DFT results

Within LDA, Hf1 O1 S3 Zr1 (Amm2) is found to have a DOS within ~0.2 eV of E_F of 0.048 states/eV per atom. hexagonal NiSe (P63/mmc) (+2% biaxial strain in the (11-20) plane, other dimensions held) was studied in PBE, where its DOS within ~0.2 eV of E_F equals 0.626 states/eV per atom. Within PBE, Pb5As (R32) is found to have a DOS within ~0.2 eV of E_F of 0.557 states/eV per atom. Ni2Ge (P63/mmc) (at 10 GPa) was studied in SCAN (remark: doubtful: the average over energy may be far from the value at the Fermi level itself, and can even change the other way), where its DOS within ~0.2 eV of E_F equals 0.569 states/eV per atom.